Crystal; Case; Method; Remark; Result
C on O's site with added F near the interface of amorphous SiO2 on amorphous InGaZnO4 (model 2); 3.7 Å into the amorphous InGaZnO4 from interface 1; hybrid DFT (HSE06); "one site in one model; includes a wider rearrangement of the stack; an unsure charge correction; not checked against measurements"; "passivation reaction energy referenced to F2 molecules, with the Fermi level at mid-gap of amorphous InGaZnO4 (negative = exothermic) -2.97 eV; ΔE_pass for HF → passivated defect + 1/2 H2, E_F at midgap of a-InGaZnO4 (negative = exothermic) -0.07 eV"
a Si dangling bond (backed by two Si and one O) with added F near the interface of Al-doped HfO2/SiO2 on Si(001); 0.6 Å into the Si from interface 1, the upper (001) face of Si against SiO2; HISS; "one site in one model; the site was built around H, so may be tight; a lower structure may be missing; not checked against measurements"; "reaction energy ΔE for passivation with a reservoir of F2 molecules (Fermi level in the middle of the silicon band gap, negative when exothermic) -5.63 eV; defect passivation energy with HF as the reactant and 1/2 H2 as the byproduct (Fermi energy at the center of the silicon bandgap, negative if exothermic) -2.59 eV"
F-decorated V_N near the interface between Si3N4 and the polar Al0.25Ga0.75N surfaces; site in Al0.25Ga0.75N, distance to interface 1 = 1.4 Å, Al0.25Ga0.75N(0001) metal face next to Si3N4; HISS; "one site in one model; not checked against measurements"; "defect passivation energy with a reservoir of F2 molecules and a mid-gap Fermi level in Al0.25Ga0.75N (negative for an exothermic reaction) -4.52 eV; HF-based passivation reaction energy with 1/2 H2 by-product (negative if exothermic), Fermi energy at mid-gap of Al0.25Ga0.75N -1.48 eV"
V_O–F complex near the a-ZrO2/a-Al2O3 interface; 0.1 angstroms inside the Al2O3 (amorphous) from interface 1; hybrid DFT (HSE06); "one site in one model; the defect moves or rebonds away from this site; a lower structure may be missing; includes a wider rearrangement of the stack; not checked against measurements"; "passivation reaction energy referenced to F2 molecules, with the Fermi level at mid-gap of amorphous ZrO2 (negative = exothermic) -2.84 eV; ΔE_pass for HF → passivated defect + 1/2 H2, E_F at midgap of a-ZrO2 (negative = exothermic) 0.07 eV"
oxygen-vacancy–fluorine complex near the interface of o-Hf0.5Zr0.5O2(100) grown on a-SiO2; 5.7 angstroms inside the SiO2 (amorphous) from interface 1; HISS; "one site in one model; includes a wider rearrangement of the stack; not checked against measurements"; "passivation energy ΔE_pass relative to gas-phase F2 (negative = exothermic), E_F at midgap of orthorhombic Hf0.5Zr0.5O2 -4.32 eV; passivation reaction energy (negative if exothermic) from HF, releasing 1/2 H2 (Fermi level at mid-gap of orthorhombic Hf0.5Zr0.5O2) -1.28 eV"
Si dangling bond (backed by three Si) with added F near the interface of SiO2 on Si0.75Ge0.25(001) strained to Si; z = 0.8 Å into Si0.75Ge0.25, with z = 0 at interface 2; HISS; "one site in one model; the site was built around H, so may be tight; a lower structure may be missing; not checked against measurements"; "defect passivation energy with a reservoir of F2 molecules and a mid-gap Fermi level in Si0.75Ge0.25 (negative for an exothermic reaction) -4.97 eV; HF-based passivation reaction energy with 1/2 H2 by-product (negative if exothermic), Fermi energy at mid-gap of Si0.75Ge0.25 -1.93 eV"
nitrogen dangling bond with three Ga neighbours plus an added F atom, near the interface of an Al2SiO5 on GaN(0001) stack; 1.2 Å into the GaN from its (000-1) nitrogen-face interface with Al2SiO5 (interface 2); hybrid DFT (HSE06); "one site in one model; the site was built around H, so may be tight; a lower structure may be missing; the passivant doesn't stay bonded at the defect; the defect moves or rebonds away from this site; its depth differs with its charge; not checked against measurements"; "defect passivation energy with a reservoir of F2 molecules and a mid-gap Fermi level in GaN (negative for an exothermic reaction) -2.57 eV; HF-based passivation reaction energy with 1/2 H2 by-product (negative if exothermic), Fermi energy at mid-gap of GaN 0.33 eV"
V_O–F complex near the a-HfO2/a-SiO2 interface; 5.5 angstroms inside the HfO2 (amorphous) from interface 1; DFT (r2SCAN); "one site in one model; a lower structure may be missing; not checked against measurements"; "passivation reaction energy referenced to F2 molecules, with the Fermi level at mid-gap of amorphous HfO2 (negative = exothermic) -5.52 eV; ΔE_pass for HF → passivated defect + 1/2 H2, E_F at midgap of a-HfO2 (negative = exothermic) -2.70 eV"
O-vacancy–2F complex near the interface of a Si4O5N2 overlayer on Si(001); 0.6 angstroms inside the Si4O5N2 (amorphous) from interface 1; HISS; "one site in one model; its depth differs with its charge; not checked against measurements"; "reaction energy ΔE for passivation with a reservoir of F2 molecules (Fermi level in the middle of the silicon band gap, negative when exothermic) -10.40 eV; passivation reaction energy (negative if exothermic) from 2 HF, releasing H2 (Fermi level at mid-gap of Si) -4.32 eV"
an N vacancy with added F near the interface of pseudomorphic Al0.25Ga0.75N on GaN(0001); 1.0 Å into the Al0.25Ga0.75N from interface 1, the Ga face, (0001), of GaN against Al0.25Ga0.75N; DFT (r2SCAN); "one site in one model; not checked against measurements"; "defect passivation energy with a reservoir of F2 molecules and a mid-gap Fermi level in GaN (negative for an exothermic reaction) -4.31 eV; HF-based passivation reaction energy with 1/2 H2 by-product (negative if exothermic), Fermi energy at mid-gap of GaN -1.50 eV"
Ga dangling bond with As_3 back-bonding and an added F, near the HfO2-on-GaAs(110) interface; d = 0.9 Å into GaAs, measured from interface 1 (HfO2 on the upper (110) face of GaAs); DFT (r2SCAN); "one site in one model; the site was built around H, so may be tight; a lower structure may be missing; the passivant also bonds to other atoms; not checked against measurements"; "defect passivation energy with a reservoir of F2 molecules and a mid-gap Fermi level in GaAs (negative for an exothermic reaction) -4.92 eV; HF-based passivation reaction energy with 1/2 H2 by-product (negative if exothermic), Fermi energy at mid-gap of GaAs -2.10 eV"
C on O's site with added F near the interface of amorphous HfO2 on amorphous In2O3; 2.3 Å into the amorphous In2O3 from interface 1; HISS; "one site in one model; includes a wider rearrangement of the stack; a lower state of another sort isn't counted; an unsure charge correction; not checked against measurements"; "passivation reaction energy referenced to F2 molecules, with the Fermi level at mid-gap of amorphous In2O3 (negative = exothermic) -2.11 eV; ΔE_pass for HF → passivated defect + 1/2 H2, E_F at midgap of a-In2O3 (negative = exothermic) 0.93 eV"
regular Ge-Ge bond with 2 added F atoms near the GeO2/Ge(001) interface; in the germanium, 1.1 Å away from interface 1; hybrid DFT (HSE06); "one site in one model; not checked against measurements"; "reaction energy ΔE for passivation with a reservoir of F2 molecules (Fermi level in the middle of the germanium band gap, negative when exothermic) -6.05 eV; passivation reaction energy (negative if exothermic) from 2 HF, releasing H2 (Fermi level at mid-gap of Ge) -0.24 eV"
V_O–F complex near the a-La2O3/a-SiO2 interface; 2.4 angstroms inside the La2O3 (amorphous) from interface 1; hybrid DFT (HSE06); "one site in one model; a lower structure may be missing; not checked against measurements"; "passivation reaction energy referenced to F2 molecules, with the Fermi level at mid-gap of amorphous La2O3 (negative = exothermic) -5.28 eV; ΔE_pass for HF → passivated defect + 1/2 H2, E_F at midgap of a-La2O3 (negative = exothermic) -2.37 eV"
V_O–F pair near the amorphous SiO2/β-Ga2O3(-201) heterointerface; 1.0 Å from interface 1 on the β-Ga2O3 side; DFT (r2SCAN); "one site in one model; not checked against measurements"; "passivation reaction energy (negative if exothermic) exchanging atoms with F2 molecules (Fermi level at mid-gap of β-Ga2O3) -5.41 eV; passivation reaction energy (negative if exothermic) from HF, releasing 1/2 H2 (Fermi level at mid-gap of β-Ga2O3) -2.59 eV"
2 F at a regular Si–Si bond near the interface of SiO2 on Si0.5Ge0.5(001) held at the Si lattice constant by strain; z = 1.6 Å into Si0.5Ge0.5, with z = 0 at interface 1; HISS; "one site in one model; its depth differs with its charge; not checked against measurements"; "defect passivation energy with a reservoir of F2 molecules and a mid-gap Fermi level in Si0.5Ge0.5 (negative for an exothermic reaction) -8.23 eV; passivation reaction energy (negative if exothermic) from 2 HF, releasing H2 (Fermi level at mid-gap of Si0.5Ge0.5) -2.15 eV"